First-principles data

When Al(CH3)2Br adsorbed on Mo(321) is calculated with rev-vdW-DF2 (remark: some starts fell apart, so it may be short-lived), the zero-point energy change on adsorption is -0.02 eV, the net Bader charge on the adsorbate is -0.31 e, the work function change on adsorption (one adsorbate per 1.11 nm²) is -0.23 eV and the highest harmonic wavenumber of the adsorbate is 3006 cm-1.

When the reaction butanal → butanal* (bound by its C and its O) on amorphous WO3 with 4.1 OH/nm² (model of the native oxide on W) (1.46 nm² surface unit cell, gas-phase pressure of 10 Pa) is calculated with transition-state theory on r2SCAN+rVV10 (remark: this method missed its lab check on sticking probabilities; a higher saddle may lie on the way; an unconfirmed saddle; from a constrained structure, not a true saddle; one patch of a glass that a learned potential made; the product can fall back, so it assumes a further step that takes 1 s; with estimated vibrations), the log10 of the net rate per site in s⁻¹, ignoring competing reactions (150 °C) is -8.6, the log10 of the net rate per site in s⁻¹, ignoring competing reactions (250 °C) is -9.8, the log10 of the net rate per site in s⁻¹, ignoring competing reactions (350 °C) is -10.6 and the log10 of the net rate per site in s⁻¹, ignoring competing reactions (450 °C) is -11.1.

We ran PBEsol on the band of the antisymmetric Al-O stretch of OH bonded to three Al (mixed with the skeletal bend at OH bonded to three Al; bend of OH bonded to Al; 7 modes per cell) on surface-hydroxylated α-Al2O3(0001) with both non-bridging (5.1 nm⁻²) and bridging (5.1 nm⁻²) OH (cell area 1.4 nm²) (remark: not checked against measurements; rough, from few k-points) and found that its infrared intensity (per cell, summed over both in-plane directions) is 2100 km/mol.

When dissolved Ge in Ti2N (dititanium nitride) (space group P4_2/mnm) (chemical-potential range limited by precipitation of the pure elements or by vacancies forming spontaneously, without other compounds as competing phases) is calculated with RPBE on r2SCAN geometries (remark: not checked against measurements; a lower, disordered structure isn't counted; this route is in doubt), the equilibrium activation energy of diffusion as an interstitial, from its most stable site (Ti-rich) is 1.97 eV and the equilibrium activation energy of diffusion as an interstitial, from its most stable site (N-rich) is 2.04 eV.

We ran r2SCAN on HSE06 geometries on C on N's site next to P on Si's site in β-Si3N4 (space group P63/m) (charge -1, spin 1/2, on the N site with 3 Si at a mean 1.74 Å, about Cs symmetry, nucleus: C with 1 P at 1.71 Å and 2 Si at 1.78 Å, part of the defect, 1.71 Å from the atom with the most spin) (remark: this charge is never the stable one) and found that its net spin on the atom (in its Voronoi cell) is 0.017 electrons.

We ran ωB97M-V/SMD//B3LYP-D4 with no outer waters on [SiO(H2SiO4)(OH)2]²⁻ in aqueous solution (tetrahedral, singlet, ligand bound by 1 O, protonated at O ×2; ligand, in any protonation state: silicate) and found that its intrinsic atomic orbital charge on Si is 1.85 e, its intrinsic atomic orbital charge on the H2SiO4 ligand is -1.45 e, its intrinsic atomic orbital charge on the oxo ligand is -1.24 e, its mean intrinsic atomic orbital charge per hydroxide ligand is -0.58 e and its intrinsic atomic orbital charge on the most positive H is 0.409 e.

When the reaction H2* → 2 H* on Ru(0001) precovered with 2.5 (Cp) per nm² (1.59 nm² cell) is calculated with r2SCAN+rVV10//rev-vdW-DF2 (remark: the same calculation in rev-vdW-DF2 missed its lab check on clean surfaces' barriers; the top lies below the separated reactants or products), the reverse activation barrier from the separately adsorbed products is 1.10 eV and the energy of the transition state relative to the gas-phase reactant is -0.64 eV.

When the gas-phase dissociative electron attachment e⁻ + NH2F → NHF⁻ (as loosely held pieces) + H is calculated with ωB97M-V//ωB97X-D3(BJ) (remark: not checked against measurements), the thermochemical threshold energy at 0 K is 2.62 eV.